DFT results

AM05 gives V_{Ti}^0 in ZrTi2Fe3 (space group P4/mmm) (54-atom host supercell, chemical potentials taken from the elemental phases) (remark: doubtful: it includes the strain energy of another functional's geometry) a defect formation energy of 4.46 eV. r2SCAN gives Y2BiO2 (space group I4/mmm) an electronic DOS in a window of about ±0.4 eV centered on the Fermi energy of 0.133 states/eV per atom. r2SCAN+D3(BJ)-ATM+SOC gives Ru_{Rh} in CaRhGe2 (space group C2/m) (sublattice concentration 1/8) an electronic DOS in a window of about ±0.4 eV centered on the Fermi energy of 0.491 states/eV per atom. HISS predicts that the (110) Fe2HfF8 surface (space group I-42m) (t_film = 7.0 Å) has a magnetic moment of 0.73 Bohr magnetons per atom. HSE06 predicts that Nb3W (space group R-3m) has an electronic DOS in a window of about ±0.4 eV centered on the Fermi energy of 0.941 states/eV per atom. HISS predicts that CaSrCd2 (space group R3m) has a computed Eg of 0.00 eV. r2SCAN+rVV10 predicts that Rh_{Ir} in MgIrP (space group P21/c) (sublattice concentration 1/8) has a substitution energy E_sub of -0.33 eV. r2SCAN gives In_{Ge} in RbGeFBr2 (space group P21/m) (sublattice concentration 1/6) a substitution energy E_sub of 0.10 eV. HSE06 gives the (0001) Ti2V4W3 surface (space group P-3m1) (t_film = 8.0 Å) an electronic DOS in a window of about ±0.2 eV centered on the Fermi energy of 0.742 states/eV per atom. PBEsol predicts that the (100) Ti2Ag3 surface (space group P4/nmm) (t_film = 5.0 Å) has a magnetic moment of 0.33 Bohr magnetons per atom. PBEsol+D3(BJ) predicts that V_{Zn}^0 in Mg2CdZnO4 (space group P-4m2) (32 atoms per supercell) (remark: doubtful) has a computed width of the largest electronic gap close to EF of 1.044 eV. HSE06 predicts that Cd4ZnS4Te (space group Imm2) has a formation enthalpy of -0.74 eV atom⁻¹.